Simulation summary

At the HSE06 level, oxygen-vacancy–nitrogen complex near the amorphous SiO2/amorphous InGaZnO4 interface (model no. 2) (at a depth of 0.5 Å in amorphous InGaZnO4 from interface 2) (remark: one site in one model; not checked against measurements) shows a dissociation energy for release of a free N atom, defect charge q = +1 in both initial and final states of 4.57 eV and a dissociation energy for release of a free N atom, defect charge q = 0 in both initial and final states of 4.76 eV. According to HISS, N-decorated O vacancy near the interface of amorphous Al2O3 on amorphous InGaZnO4 (at a depth of 0.2 Å in amorphous InGaZnO4 from interface 1) (remark: one site in one model; a lower structure may be missing; includes a wider rearrangement of the stack; not checked against measurements) has a dissociation energy for release of a free N atom, defect charge q = +2 in both initial and final states of 2.86 eV, a binding energy Eb referenced to an isolated N atom, positive for a bound state, for the Fermi level at the valence band maximum of amorphous InGaZnO4 of 7.29 eV and an energy released on binding a free N atom, with the Fermi level at mid-gap of amorphous InGaZnO4 of 3.73 eV.